compound & space group & case & theory & remark & result & measured \\
\hline
rhombohedral borane trimethylamine complex (C₃H₁₂BN) & R3m, no. 160 & at 3 GPa & LDA & - & hole effective mass (harmonic mean over directions) 2.610 mₑ & - \\
monoclinic LiH₄PCO₃ & P2₁/c, no. 14 & - & LDA & doubtful & hole effective mass (harmonic mean over directions) 3.972 mₑ & - \\
orthorhombic CAuClSe & Cmcm, no. 63 & -1.5% biaxial strain in the (010) plane, other dimensions held & r²SCAN+D3(BJ) & - & hole effective mass (harmonic mean over directions) 1.107 mₑ & - \\
Mg3TeSe2 & Immm & -2% biaxial strain in the (010) plane & PBEsol & - & hole effective mass (harmonic mean over directions) 0.416 mₑ; total energy per atom referenced to zero strain 7.915 meV/atom; mean in-plane stress σ_∥ (positive = tensile) -2.976 GPa & - \\
orthorhombic Mg₂AgAuS₄ & Cmmm, no. 65 & - & MS1 & doubtful & hole effective mass (harmonic mean over directions) 0.609 mₑ & - \\
hexagonal diamond elemental silicon & - & - & GFN1-xTB (tight binding) & - & hole effective mass (harmonic mean over directions) 0.380 mₑ & Si (phase not stated): hole mass 0.16 m_e (smallest effective mass) \\
orthorhombic chromium thiochloride (CrSCl) & Pmmn, no. 59 & - & rev-vdW-DF2 & - & hole effective mass (harmonic mean over directions) 0.386 mₑ; maximum local spin moment 2.884 μ_B; E_MCA (positive: easy axis, negative: easy plane) -0.008 meV/atom; MCA energy density (+ easy axis, − easy plane) -0.067 MJ/m³; M_orb for the most magnetic atomic species -0.021 μ_B & - \\
monoclinic disodium carbonate (Na₂CO₃) & P2₁/m, no. 11 & - & r2SCAN & doubtful & hole effective mass (harmonic mean over directions) 5.060 mₑ & - \\
tetragonal Sn₂TiO₄ & P4₂/mbc, no. 135 & +1.5% uniaxial strain along [110] & PBEsol & - & hole effective mass (harmonic mean over directions) 0.776 mₑ; total energy per atom referenced to zero strain 1.000 meV/atom; uniaxial stress σ (positive in tension) 1.621 GPa & - \\
orthorhombic In₂GaYN₄ & Amm2, no. 38 & - & r2SCAN & - & hole effective mass (harmonic mean over directions) 1.116 mₑ & - \\
triclinic C₁₆H₁₁ClO & P1, no. 1 & +1% biaxial strain in the (001) plane & rVV10 & - & hole effective mass (harmonic mean over directions) 2.696 mₑ; total energy per atom referenced to zero strain 0.136 meV/atom; mean in-plane stress σ_∥ (positive = tensile) 0.189 GPa & - \\
tetragonal Nb₉AsO₂₅ & P4/n, no. 85 & +3% uniaxial strain along [110], other dimensions held & PBEsol & - & hole effective mass (harmonic mean over directions) 3.483 mₑ; total energy per atom referenced to zero strain 10.44 meV/atom; uniaxial stress σ (positive in tension) 7.882 GPa & - \\
orthorhombic Pb₃MgS₄ & Pmn2₁, no. 31 & - & PBEsol & - & hole effective mass (harmonic mean over directions) 0.153 mₑ & - \\
triclinic C₇H₅NO₅ & P-1, no. 2 & - & vdW-DF-cx & - & hole effective mass (harmonic mean over directions) 3.045 mₑ & - \\
trigonal SrNb₂Se₆ & P-31m, no. 162 & - & PBEsol & doubtful: the gap is so narrow that the bands may be inverted & hole effective mass (harmonic mean over directions) 0.201 mₑ & - \\
monoclinic AgZnGaS₃ & Cm, no. 8 & +2% biaxial strain in the (001) plane, other dimensions held & HLE17 & doubtful & hole effective mass (harmonic mean over directions) 1.422 mₑ & - \\
rhombohedral PbSrPBr & R3m, no. 160 & +0.5% uniaxial strain along [1-100] & mBEEF & - & hole effective mass (harmonic mean over directions) 0.964 mₑ & - \\
cubic Sr₂HfTiO₆ & Fm-3m, no. 225 & at 10 GPa & LAK & doubtful & hole effective mass (harmonic mean over directions) 1.181 mₑ & - \\
tetragonal Hg₂Zn₅S₇ & I-4m2, no. 119 & -3% biaxial strain in the (001) plane & r2SCAN & - & hole effective mass (harmonic mean over directions) 0.408 mₑ; total energy per atom referenced to zero strain 9.655 meV/atom; mean in-plane stress σ_∥ (positive = tensile) -2.502 GPa & - \\
rhombohedral CS₁₄ & R-3m, no. 166 & at 1 GPa & rev-vdW-DF2 & - & hole effective mass (harmonic mean over directions) 2.925 mₑ & - \\
trigonal LaLiCdAs₂ & P3m1, no. 156 & +1.5% biaxial strain in the (0001) plane, other dimensions held & SCAN & - & hole effective mass (harmonic mean over directions) 0.254 mₑ & - \\
orthorhombic BaLaNaS₃ & Cmcm, no. 63 & - & r2SCAN & - & hole effective mass (harmonic mean over directions) 1.418 mₑ & - \\
rhombohedral perovskite BiAlO₃ & - & - & vdW-DF-C09 & - & hole effective mass (harmonic mean over directions) 1.664 mₑ & - \\
rhombohedral Mg₂Cd₅Te₇ & R3m, no. 160 & +2.25% biaxial strain in the (0001) plane & PBEsol & - & hole effective mass (harmonic mean over directions) 0.219 mₑ; total energy per atom referenced to zero strain 6.950 meV/atom; mean in-plane stress σ_∥ (positive = tensile) 1.506 GPa & - \\
C7H8N4S & P21 & at 1 GPa & rVV10 & - & hole effective mass (harmonic mean over directions) 2.980 mₑ & - \\
trigonal LaYCN₂O₂ & P3m1, no. 156 & - & LDA & doubtful & hole effective mass (harmonic mean over directions) 2.291 mₑ & - \\
AlGeTaO6 & P42nm & - & PBEsol & - & hole effective mass (harmonic mean over directions) 1.621 mₑ & - \\
CCl3F3Ge & C2/m & on the lattice of CCl3F3Si & HSE06+D3(BJ) & doubtful & hole effective mass (harmonic mean over directions) 3.546 mₑ & - \\
SiHBr3 & P63 & - & GLLB-SC & - & hole effective mass (harmonic mean over directions) 2.714 mₑ & - \\
orthorhombic CdZnSnO₄ & Pmma, no. 51 & -2% uniaxial strain along [001] & optB88-vdW & doubtful & hole effective mass (harmonic mean over directions) 3.304 mₑ & - \\
rhombohedral LaCdSbS & R-3m, no. 166 & on the lattice of LaZnSbS & PBEsol & - & hole effective mass (harmonic mean over directions) 0.404 mₑ & - \\
orthorhombic Sc₃GaAlSb₅ & Imm2, no. 44 & - & r2SCAN & - & hole effective mass (harmonic mean over directions) 0.746 mₑ & - \\